Simulation summary

C$_{24}$H$_{24}$CoN$_{6}$O$_{4}$ (P$\bar{1}$, #2) was studied in r²SCAN+rVV10, where its V/N equals 8.7 Å³/atom.
NbMoIr6 (P-6m2) was studied in r2SCAN (remark: metallic, and in good metals electrons carry most of the heat), where its B/G ratio equals 1.73, its P-wave velocity V$_{P}$ equals 5.71 km/s, its shear sound velocity equals 3.26 km/s, its average elastic wave velocity v$_{m}$ equals 3.62 km/s, its Debye temperature equals 441 K and its glass limit of κ$_{lat}$ equals 1.1 W/mK.
MnFe$_{4}$Al$_{3}$ (P4/mmm, #123) was studied in r2SCAN, where its Drude plasma frequency equals 2.54 eV, its root mean square (RMS) electron velocity on the Fermi surface equals 2.58 ×10⁵ m/s, its ρ$_{0}$ × λ equals 22.7 ×10⁻¹⁶ Ω m², its minimum plasma energy ħω_p equals 2.48 eV, its maximum Drude plasma frequency equals 2.57 eV and its electrical resistivity times electron mean free path (ρ·λ) for transport along the best axis equals 19.9 ×10⁻¹⁶ Ω m².
V$_{8}$Fe (I4/mmm, #139) was studied in r2SCAN, where its L* (CIELAB colour) equals 80, its CIELAB a* equals 1, its b* (CIELAB color) equals 3 and its CIE 1976 a,b chroma equals 3.